According to harmonic transition-state theory on RPBE//rev-vdW-DF2, the surface reaction BCl3_ads → BCl2_ads + Cl_ads on single-crystal Mo(110) has a log10 of the forward rate constant in s⁻¹ (200 °C) of 12.0, a log10 of the forward rate constant in s⁻¹ (300 °C) of 12.2, a log10 of the forward rate constant in s⁻¹ (400 °C) of 12.3, a log10 of the backward rate constant in s⁻¹ (300 °C, per site at unit coverages) of 4.5 and a log10 of the reaction probability per collision from the gas (300 °C) of 0.0. At the harmonic transition-state theory on optB88-vdW//rev-vdW-DF2 level, the elementary step cyclo[C(CH)CCCCHCH]* + O* -> cyclo[C(C)CCCCHCH]* + OH* on the Ru(10-15) surface (remark: the same calculation in rev-vdW-DF2 missed its lab check on barriers) shows a log10 of the forward rate constant in s⁻¹ (200 °C, per site at unit coverages) of -3.1, a log10 of the forward rate constant in s⁻¹ (300 °C, per site at unit coverages) of -0.3, a log10 of the forward rate constant in s⁻¹ (400 °C, per site at unit coverages) of 1.7 and a log10 of the backward rate constant in s⁻¹ (300 °C, per site at unit coverages) of 3.1.